Calculated properties

HfSi2 (hafnium disilicide) (space group No. 63), isolated 1.89 nm thick (110) slab, 32 atomic planes, both surfaces truncated at the Si plane 0.38 Å above the next Si plane by r²SCAN => N(E_F) 0.251 states/(eV atom)